Computed values

N12 run on O4 Pb1 Si1 (#65) finished: E_f = -1.6 eV per atom